First-principles data

cubic Cs1 F6 K1 Si1 (F-43m), (110) surface, thickness t = 6.1 Å / PBEsol / electron affinity: 1.16 eV
tetragonal ordered Si0.5Ge2.5N4 (I-4), neutral oxygen interstitial (O_i), supercell size: 28 atoms / r2SCAN / largest shift of a host atom: 0.595 Å
orthorhombic Hg2 S2 Te1 Zn1 (Imm2) / PET-MAD-S 1.6 (machine-learned potential) / transverse speed of sound in a polycrystal: 1.582 km/s / elastic Debye temperature: 177.4 K
monoclinic ordered Mg0.5Zn0.5Cl2 (Pc) / LAK / calculated band gap: 5.45 eV
Al, (111) film, about 12 Å thick, with Sb for the outermost Al / LDA / calculated band gap: 0.00 eV
trigonal As1 Bi1 Ga2 (P3m1) / PBEsol+D3(BJ) / calculated band gap: 0.00 eV
monoclinic Al2 C1 Hf6 N1 (C2/m), neutral vacancy on the hafnium sublattice (V_Hf) (next to 1 C and 1 N), 30-atom cell, chemical potentials of the pure elements / PBEsol / formation energy: 4.26 eV
chalcopyrite MgSiAs2 (I-42d), Ge substituting for As, 1 in 16 / optB88-vdW (remark: doubtful: it includes the strain energy of another functional's geometry) / substitution energy: 1.40 eV
trigonal Pt1 S1 Se3 Sn1 (P3m1) / r²SCAN+rVV10 (remark: doubtful: the average over energy may be far from the value at the Fermi level itself, and can even change the other way) / density of states within about 0.4 eV of the Fermi level: 0.089 states/eV per atom
cubic iron (Fm-3m), (110) surface, thickness t = 10.8 Å / r²SCAN+rVV10 (remark: doubtful: it includes the strain energy of another functional's geometry) / surface energy: 3.78 J/m²; vs expt.: Fe (phase not stated): mean surface energy = 2.08 J/m² (at melting point)
Be6Te5Se (Cm) / LDA / mean distance from Se to its 4 nearest neighbours: 2.244 Å / mean distance from Te to its 4 nearest neighbours: 2.407 Å
tetragonal C1 N2 Ta4 (I4/mmm), oxygen-for-nitrogen substitution (O_N), doped with 25% oxygen / r2SCAN / density of states within about 0.4 eV of the Fermi level: 0.362 states/eV per atom